[DFT-r2SCAN] amorphous phase of InGaZnO₄ (270 K/ps quench), O atom (bonded to 1 In, 1 Ga and 1 Zn; 2.83 Å from the defect) at an O vacancy (charge 0; the missing O was bonded to 2 In and 1 Ga; nearest metals Ga at 1.6 Å, In at 1.7 Å, In at 2.5 Å, In at 3.5 Å and In at 3.5 Å) (remark: such values missed their lab check; a learned potential made the glass): ¹⁷O quadrupole coupling C_Q (eQV_zz/h) = 5.35 MHz, asymmetry parameter η of the electric field gradient tensor = 0.36
[DFT-r2SCAN] a-In-Ga-O (cation ratio In:Ga = 3:1), O atom (bonded to 2 In and 2 Ga at 2.04 to 2.22 Å), pristine, quenched model 1 (remark: such values missed their lab check; a learned potential made the glass): ¹⁷O quadrupole coupling C_Q (eQV_zz/h) = 1.45 MHz, asymmetry parameter η of the electric field gradient tensor = 0.85
[DFT-r2SCAN] a-In–Ga–Zn–O with cation ratio In:Ga:Zn = 1:1:2, O atom (bonded to 1 In and 3 Zn at 1.90 to 2.24 Å), pristine, quenched model 4 (remark: such values missed their lab check; a learned potential made the glass): ¹⁷O quadrupole coupling C_Q (eQV_zz/h) = 3.26 MHz, asymmetry parameter η of the electric field gradient tensor = 0.36
[HSE06 on r2SCAN geometries] amorphous In-Zn oxide (In:Zn = 1:1), O atom (bonded to 1 In and 3 Zn at 1.95 to 2.08 Å), defect-free, quenched sample 2 (remark: such values missed their lab check; a learned potential made the glass): ¹⁷O quadrupole coupling C_Q (eQV_zz/h) = -3.41 MHz
[DFT-r2SCAN] a-In–Ga–Zn–O with cation ratio In:Ga:Zn = 2:1:1, O atom (of a hydroxyl; neighbours Zn at 2.05 Å (which has 5 O), Zn at 2.11 Å (5 O), In at 2.23 Å (5 O); H at 0.976 Å; 0.98 Å from the defect) at interstitial H (charge -1; as a hydroxyl; nearest metals Zn at 2.5 Å, Zn at 2.6 Å, Ga at 2.7 Å, In at 2.8 Å and Ga at 3.0 Å) (remark: such values missed their lab check; a learned potential made the glass; the structure isn't a minimum in HSE06; metals trap two of the electrons, and in HSE06 such forms are almost never as stable as charge +1; includes a lasting rearrangement of the glass): ¹⁷O quadrupole coupling C_Q (eQV_zz/h) = -5.47 MHz, asymmetry parameter η of the electric field gradient tensor = 0.49
[DFT-r2SCAN] a-In–Ga–Zn–O with cation ratio In:Ga:Zn = 2:2:1, O atom (bonded to 1 In, 1 Ga and 1 Zn at 1.83 to 2.21 Å), pristine, quenched model 3 (remark: such values missed their lab check; a learned potential made the glass): ¹⁷O quadrupole coupling C_Q (eQV_zz/h) = 5.74 MHz, asymmetry parameter η of the electric field gradient tensor = 0.17
[LAK on r2SCAN geometries] a-In–Ga–Zn–O with cation ratio In:Ga:Zn = 10:1:1, O atom (bonded to 2 In, 1 Ga and 1 Zn at 1.97 to 2.21 Å), pristine, quenched model 2 (remark: such values missed their lab check; a learned potential made the glass): ¹⁷O quadrupole coupling C_Q (eQV_zz/h) = -2.93 MHz
[r2SCAN with semicore states] amorphous Ga2O3, O atom (bonded to 4 Ga at 1.91 to 2.24 Å), defect-free, quenched sample 4 (remark: such values missed their lab check; a learned potential made the glass): ¹⁷O quadrupole coupling C_Q (eQV_zz/h) = 1.15 MHz